Simulation summary

spinel CoCr2O4
functional: vdW-DF-cx
length of lattice vector a: 8.253 angstrom
experiment: a = 8.319 Å (spinel)